DFT results

DFT (r2SCAN) run on c-indium sesquioxide, H-O pair (H_{i}–O_{i}), charge -1, atom: In with 6 O at 2.03 to 2.22 Å, 4.2 Å from the defect finished: ground-state Bader charge of In = 1.93 e, Bader charge difference Δq of In (defective minus pristine crystal) = -0.01 e
DFT (r2SCAN) run on MgO (Fm-3m), B on Mg's site, charge -1 finished: q_Bader(O) for one atom 1.4 Å from the defect center = -1.78 e, q_Bader(O) averaged over 4 atoms 2.4 Å from the defect center = -1.62 e, q_Bader(Mg) averaged over 4 atoms 2.6 Å from the defect center = 1.67 e, q_Bader(O) for one atom 3.0 Å from the defect center = -1.64 e, q_Bader(Mg) averaged over 4 atoms 3.0 Å from the defect center = 1.67 e, q_Bader(O) for one atom 3.3 Å from the defect center = -1.67 e
HSE06 on r²SCAN geometries run on amorphous In-Ga mixed oxide with a molar In-to-Ga ratio of 1:1, O atom (bonded to 1 In and 2 Ga at 1.83 to 2.10 Å), defect-free quenched configuration #4 (remark: such values missed their lab check; a learned potential made the glass) finished: ¹⁷O quadrupole coupling C_Q (eQV_zz/h) = 6.51 MHz
r²SCAN molecular dynamics run on aluminium oxide (Al2O3), Al primary knock-on atom (PKA), structure: corundum, PKA coordination: 6 O, cell: 190 atoms, temperature: 0 K, recoil angle to [0001]: ~3°, angle from head-on to a bonded neighbor: 46°, impact parameter: 0.1 Å (Al atom 2.6 Å ahead) (remark: this method missed its lab check in oxides; from the kinematics of one head-on collision with a free atom) finished: lowest Xe ion impact energy that can deliver the threshold recoil for any residual damage = 46.0 eV, E_min of electrons to transfer E_d (any surviving defect) = 256 keV